Simulation summary

Crystal & Symmetry & Case & Theory & Remark & Result & experiment \\
\hline
La4Ni3O8 & I4/mmm & +2% biaxial strain in the (100) plane, other dimensions held & GGA-PBE & - & calculated band gap 0.00 eV & - \\
BiSbS$_3$ & - & 2D slab, -0.75% uniaxial strain in its plane, at right angles to a shortest lattice vector & r²SCAN & doubtful & ionization energy 6.22 eV & - \\
MnNiP$_2$ & P$\bar{3}$m1, no. 164 & - & SevenNet-l3i5 (machine-learned potential) & - & bulk modulus 161 GPa & - \\
GeSiO$_4$ & P$\bar{3}$m1, no. 164 & - & HSE06@PBE & - & calculated smallest direct gap 5.914 eV & - \\
S1 Se1 Te6 Ti2 W2 & Pm, No. 6 & +1.5% (001) biaxial strain, out-of-plane dimension fixed & optB88-vdW & - & density of states within about 0.4 eV of the Fermi level 0.387 states/eV per atom; energy relative to the unstrained cell 5.053 meV/atom; mean in-plane stress, positive in tension 2.024 GPa & - \\
YZrS2 & R-3m & at 6 GPa & GGA-PBE & - & volume 18.5 Å³/atom & - \\
fcc cadmium metal & - & - & DFT-LDA & doubtful & mean Fermi velocity 13.45 10⁵ m/s & - \\
V$_3$SSe$_2$Te$_3$ & - & 2D slab, on the lattice of Pt3SSe2Te3 & DFT-LDA & doubtful & density of states within about 0.2 eV of the Fermi level 1.098 states/eV per atom & - \\
CoNi$_4$Si$_{10}$ & I4/m, no. 87 & +4.5% shear strain between [001] and [100] & r²SCAN & - & density of states within about 0.4 eV of the Fermi level 0.206 states/eV per atom; energy relative to the unstrained cell 9.705 meV/atom; shear stress 5.345 GPa & - \\
TaMoN & P4/nmm, no. 129 & - & r2SCAN+rVV10 & - & density of states within about 0.2 eV of the Fermi level 0.250 states/eV per atom & - \\
AuCuCd4Sn4 & C2, no. 5 & - & GGA-PBE & - & mean distance from the Cd site to its first shell of neighbours 3.294 Å & - \\
HfZrCN & P2/m, no. 10 & -1.5% uniaxial strain along [001] & MS2 & - & density of states within about 0.2 eV of the Fermi level 0.240 states/eV per atom & - \\
BaMg$_{14}$Ga & Amm2, no. 38 & +1% biaxial strain in the (010) plane, other dimensions held & DFT-LDA & - & density of states within about 0.4 eV of the Fermi level 0.485 states/eV per atom; energy relative to the unstrained cell 1.136 meV/atom; mean in-plane stress, positive in tension 0.709 GPa & - \\
zinc silicon phosphide (ZnSiP$_2$) & I$\bar{4}$2d, no. 122 & on the lattice of ZnGeP2 & CHGNet 0.3.0 (machine-learned potential) & - & elastic constant C44 11.59 GPa; Poisson's ratio (Hill average) 0.374; longitudinal speed of sound in a polycrystal 4.054 km/s; transverse speed of sound in a polycrystal 1.818 km/s; elastic Debye temperature 222.5 K & unstrained ZnSiP2 (chalcopyrite, I-42d): Debye temperature = 445 K (calorimetric, 0 K value, low-temperature specific heat) \\
zirconium titanate (ZrTiO$_4$) & Cmmm, no. 65 & - & GGA-PBEsol & - & energy of formation -3.28 eV/atom & ZrTiO4 (Pbcn): formation enthalpy = -2024.1 kJ/mol (298 K) \\
Ga$_4$SeS$_3$ & P3m1, no. 156 & +0.5% biaxial strain in the (0001) plane & HSE06@PBE & - & calculated band gap 2.07 eV & - \\